DFT results

When a Si atom (bonded to 3 O at 1.61 to 1.64 Å and 1 Si at 2.38 Å; 1.1 Å from the defect's centre; 4.1 Å into the amorphous SiO2 from the interface) at an O vacancy (charge 0; 4.7 Å into the amorphous SiO2 from the interface) in a stack of SiO2 on Si(110) is calculated with PBEsol ΔSCF on HSE06 geometries (remark: atoms' shifts narrowly missed their lab check; one small model of the interface; the frozen core made Si's shifts 12% too large in test molecules), the Si 2p BE shift vs. the same atom without the defect is -0.62 eV, the contribution of initial-state effects to the silicon 2p XPS shift compared with the same atom without the defect is -0.22 eV and the final-state component of the Si 2p CLS vs. the same atom in the defect-free cell is -0.40 eV.
When the O–Al complex (O_{i}–Al_{Si}) in c-silicon (charge -1, atom: Si with 3 Si at 2.30 to 2.34 Å, 1 Al at 2.40 Å and 1 O at 2.95 Å, 2.4 Å from the defect) is calculated with PBEsol ΔSCF on r2SCAN geometries (remark: such values missed their lab check; one k-point can split like atoms by about 0.3 eV; the frozen core may make Si's shifts 10 to 20% too large), the ΔE_B(Si 2p) relative to the perfect crystal is -0.96 eV.
We ran HSE06 ΔSCF on a Si atom (bonded to 4 O at 1.59 to 1.65 Å; 1.7 Å into the amorphous SiO2 from the interface at the C face (000-1) of 4H-SiC) in a stack of nitrided SiO2/4H-SiC (polar faces) (remark: atoms' shifts narrowly missed their lab check; one small model of the interface; the frozen core made Si's shifts 12% too large in test molecules; includes this model's interface dipole) and found that its Si 2p XPS peak shift toward higher binding energy from the average position inside the 4H-SiC is 2.47 eV.
We ran HSE06 ΔSCF on r2SCAN geometries on Hf incorporated on the Si sublattice in quartz (silica) [P3221] (charge 0, atom: Si with 4 O at 1.60 to 1.62 Å, 3.3 Å from the defect) (remark: such values missed their lab check; the frozen core may make Si's shifts 10 to 20% too large) and found that its ΔE_B(Si 2p) relative to the perfect crystal is -0.35 eV.
When a Si atom (bonded to 4 Si at 2.34 to 2.36 Å; 2.6 Å from the defect's centre; 7.8 Å into the Si from the interface) at interstitial H (charge -1; 8.1 Å into the Si from the interface) in a stack of Si3N4 on Si(001) is calculated with r2SCAN ΔSCF on HSE06 geometries (remark: atoms' shifts narrowly missed their lab check; one small model of the interface; the frozen core made Si's shifts 12% too large in test molecules), the Si 2p core-level shift relative to the mean binding energy inside defect-free Si is -0.49 eV.
When Si incorporated on the N sublattice in α-gallium nitride (charge -1, atom: Si with 4 Ga at 2.19 to 2.20 Å, part of the defect) is calculated with HSE06 ΔSCF on r2SCAN geometries (remark: such values missed their lab check; the frozen core may make Si's shifts 10 to 20% too large), the Si 2p BE shift referenced to the silicon-on-gallium defect with charge +1 is -5.77 eV.
We ran r2SCAN ΔSCF on HSE06 geometries on a Si atom (bonded to 3 O at 1.59 to 1.62 Å and 1 Cl at 2.14 Å; bonded to the added Cl; 0.3 Å into the amorphous SiO2 from the interface) at an O vacancy with added Cl (charge +1; 0.6 Å into the amorphous InGaZnO4 from the interface) in a stack of amorphous SiO2/amorphous InGaZnO4 heterostructure (remark: atoms' shifts narrowly missed their lab check; one small model of the interface; includes a wider rearrangement of the stack; the frozen core made Si's shifts 12% too large in test molecules) and found that its Si 2p BE shift vs. the same atom without the defect is 0.66 eV.
We ran HSE06 ΔSCF on r2SCAN geometries on the vacancy–B complex (Vac_{O}–B_{Si}) in sinoite (disilicon dinitride oxide) (charge -1, atom: Si with 3 N at 1.84 to 1.86 Å, 1.3 Å from the defect) (remark: such values missed their lab check; the frozen core may make Si's shifts 10 to 20% too large) and found that its ΔE_B(Si 2p) relative to the perfect crystal is -2.73 eV.